Calculated properties

At the PET-OMat-S (machine-learned potential) level, IrMoNb2 (#225) shows a volume of 17 Å³/atom.

At the HSE06+D3 level, SSeSi (#119) shows an energy relative to the Pmm2 order of 0.123 meV/atom.